DFT results

compound & symmetry & system & theory & remark & result \\
\hline
Hf2Si2O5N2 with an amorphous structure & - & reaction Hf-O + H2O → Hf-OH + H-O of one molecule with one Hf-O bond, at one 1.89 Å bond picked as typical, with the attacked Hf bonded to 3 O and 2 N, and the leaving O to 1 Si and 1 Hf at an angle of 157° to the bond & rev-vdW-DF2 on r²SCAN+rVV10 geometries & not checked against measurements; a learned potential made the glass; the search is unsure in glasses with a metal & energy of the pre-reaction complex relative to the gas-phase molecule and the bare glass -0.37 eV \\
free-standing β-Ga2O3 (100) slab (C2/m phase) with 6 cation layers & - & 2 HF adsorbed per side per 35 Å², (2×1) surface unit cell, indices of the 12.2 × 3.0 × 5.8 Å bulk cell & one-shot HSE06 on r²SCAN+rVV10 orbitals and geometries & not checked against measurements; sensitive to the arrangement of H; the k-mesh can miss a band edge & ionisation energy (mean of both faces) 8.46 eV; depth of the conduction band minimum below the vacuum level, averaged over both faces 4.17 eV; computed Eg (counting any surface states) 4.29 eV \\
cyclo[CH2CH2CH2CHCHCH] adsorbed on Si-terminated TiSi(210) (axes b < c < a) & - & - & rev-vdW-DF2 & - & q_ads (Bader) -0.61 e; ΔΦ upon adsorption (1 adsorbate per 0.97 nm²) -0.76 eV; maximum harmonic vibrational wavenumber of the adsorbate 3058 cm⁻¹ \\
Ge(SiH3)F2-SiH3 + H2O2 reaction in water (Ge–Si bond oxidation, cluster model of SiGe) & - & extra explicit H2O: 3, etchant: 1 mol/L, reaction type: multistep oxidation & ωB97M-V/SMD//B3LYP-D4 & this method missed its lab check; ωB97M-V's barriers for Ge and SiGe are far above those from measured etch rates & Gibbs free energy barrier at 25 °C (largest rise from the reactants or any preceding minimum) 74.1 kJ/mol; log10(k_Eyring/s⁻¹) per bond at 25 °C with 1 mol/L etchant -0.2; decimal logarithm of the second-order Eyring rate coefficient per bond in dm³ mol⁻¹ s⁻¹ at 25 °C and infinite dilution -0.2 \\
OH-covered bixbyite-type Y2O3(111) with 3.1 nm⁻² bridge-bonded OH, after one-for-one Cl-for-OH exchange of 3.1 OH nm⁻² & - & periodic surface cell, 1.94 nm² in area & r²SCAN+rVV10 & from a provisional projection & arithmetic mean of the Cl-Y ICOHP over added Cl atoms bonded to 3 Y -2.29 eV; ICOBI bond index of the Cl–Y bonds, averaged over added Cl with Y coordination number 3 0.33 \\
the gas-phase dissociative ionization e⁻ + Mo(NtBu)Br2 → MoBr2 + NtBu⁺ (rearranged) + 2 e⁻ & - & - & B2GP-PLYP-D3(BJ)//ωB97X-D3(BJ) & not checked against measurements & thermochemical threshold at 0 K 11.32 eV \\
fluorinated (110)-oriented rutile SnO2 with a surface fluorine concentration of 9.3 atoms nm⁻² & - & reaction Sn* + 4 F* + 3 HCl(g) → Sn vacancy + SnFCl3(g) + 3 HF(g) at a top Sn atom (originally bonded to 5 O and 1 F), periodic surface cell, 1.29 nm² in area & r²SCAN+rVV10 & this method missed its lab check on which materials etch; sensitive to the slab's thickness & energy change of the overall reaction per etched atom 4.82 eV \\
tungsten mononitride & #221 & nickel hopping between interstitial positions & HSE06 on r²SCAN geometries & not checked against measurements; a lower path may be missing; a hybrid on so coarse a k-mesh is unreliable in a metal & barrier to long-range 3D migration 7.23 eV \\